Calculated properties

[DFT-r2SCAN] GdCdAsO (space group P4/nmm), biaxially strained by -2.4% in the (001) plane, cell otherwise fixed: highest spin magnetic moment among all atomic sites = 6.751 Bohr magnetons, strain energy per atom = 15.99 meV atom⁻¹, avg. in-plane stress (+ = tension) = -5.656 GPa